{"compound": "Ti2TeSe3", "space_group": "C2/m", "method": "r2SCAN+rVV10", "bulk modulus K [GPa]": 33}
{"compound": "CaB4S7", "space_group": "Pmn21", "method": "DFT (r2SCAN)", "main component V_zz of the EFG tensor at Ca [×10²¹ V/m²]": -0.77, "electric field gradient asymmetry η at the calcium nucleus": 0.49, "magnitude of e²qQ/h at the Ca site [MHz]": 0.764, "maximum calcium nuclear quadrupole resonance (NQR) frequency [MHz]": 0.160}